Formula	Case	Functional	Remark	Result
amorphous 4:1:1 indium-gallium-zinc oxide	In atom (neighbours O at 2.07, 2.11, 2.13, 2.19 and 2.27 Å; nearest metal In at 3.13 Å; 3.12 Å from the defect) at interstitial H (charge +1; as a hydroxyl; nearest metals In at 2.7 Å, In at 2.8 Å, In at 2.9 Å, In at 3.0 Å and In at 3.1 Å)	r²SCAN	not checked against measurements; a learned potential made the glass; includes a lasting rearrangement of the glass; without the cell's charged background, about 0.2 eV higher per unit of positive charge; with the core hole its sign may differ	initial-state chemical shift of the In 1s binding energy from its mean in the defect-free film -0.34 eV; In 1s binding energy shift without final-state effects, relative to the same atom in the absence of the defect 0.23 eV
(La,Gd):HfO2, tetragonal P42/nmc, 3.12% La plus 3.12% Gd cation-site substitution with compensating vacancies on 1.56% of O sites	zero stress, one Hf30LaGdO63 special quasirandom structure (SQS)	r²SCAN	not checked against measurements; the tetragonal cell is distorted, and is tetragonal only on average	shortest pseudocubic lattice parameter 5.104 Å; second-longest pseudocubic lattice parameter 5.107 Å; largest of the three pseudocubic cell lengths 5.195 Å
a single Ru adatom on Cu(100) with Pb in a quarter of its top layer	-	r2SCAN+rVV10	this method missed its lab check on metal adatoms; the adatom is metastable, as it's lower once it enters or rearranges the surface; the added element's arrangement is assumed	adatom adsorption energy, E_ads = E(slab+atom) − E(slab) − E(atom) -3.589 eV
indium zinc oxide (amorphous, 1 In per 3 Zn)	O atom (bonded to 1 In and 3 Zn; 2.70 Å from the defect) at an O vacancy (charge 0; the missing O was bonded to 2 In and 2 Zn; nearest metals Zn at 1.6 Å, In at 2.0 Å, Zn at 2.2 Å, In at 2.6 Å and Zn at 2.7 Å)	LAK on r2SCAN geometries	such values missed their lab check; a learned potential made the glass; it may ionize in a larger cell	¹⁷O NMR quadrupolar coupling parameter C_Q 1.76 MHz